DFT results

r2SCAN meta-GGA run on D022 hafnium trialuminide (I4/mmm) finished: density = 6.328 g/cm³, mean distance to the nearest neighbour = 2.774 Å, lattice constant a = 3.923 Å, lattice constant c = 8.847 Å, mean distance from the Hf site to its 12 nearest neighbours = 2.896 Å [experimental value: a = 3.893, c = 8.925 Å (D022)]
HSE06 hybrid DFT run on Sc2YAl2N5 (scandium yttrium aluminum nitride) (R3m) finished: mean electron effective mass = 0.34 electron masses
r2SCAN meta-GGA run on Ag2TlBiCl6 (R3), +1% biaxial strain in the (0001) plane finished: lowest optical phonon at the zone centre (negative if imaginary) = 33.78 cm⁻¹, mean electronic relative permittivity = 3.947, long-wavelength refractive index (mean over directions) = 1.987, birefringence (extraordinary less ordinary index) = -0.048
DFT-LDA run on hexagonal Al4SiC4, +0.75% axial strain in the [11-20] direction finished: energy relative to the unstrained cell = 0.639 meV/atom, uniaxial stress, positive in tension = 2.510 GPa